Q: What does PBEsol give for KAgSb2S4 (C2)?
A: The average distance from K to its 6 nearest neighbors is 3.051 Å and the average distance from Ag to its 6 nearest neighbors is 3.047 Å.